Computed values

Q: What does r2SCAN+rVV10 give for the reaction Al-O + NH3 → Al-NH2 + H-O of one molecule with one Al-O bond in Al$_{3}$O$_{3}$N glass (at one 1.78 Å bond picked for a low transition state and for a low product, with the attacked Al bonded to 4 O and 1 N, and the leaving O to 3 Al at angles of 131° and 134° to the bond, in the product) (remark: a learned potential made the glass; other bonds change too; the attacked bond doesn't fully break)?
A: The leaving-group distance d(Al–O_lg) at the attacked Al is 1.91 Å, the separation between the Al under attack and the incoming molecule's N is 2.03 Å, the N(molecule)–H(transferred) distance is 2.64 Å and the r(leaving O···transferred H) is 0.97 Å.